According to GGA-PBEsol, HfNbCN (R3m, no. 160) has an electronic DOS in a window of about ±0.2 eV centered on the Fermi energy of 0.324 states/eV per atom and a Fermi-surface average of vF of 6.833 10⁵ m/s.
According to optB88-vdW, CuCd (Pm-3m) has an electronic DOS in a window of about ±0.2 eV centered on the Fermi energy of 0.265 states/eV per atom and a Fermi-surface average of vF of 14.18 10⁵ m/s.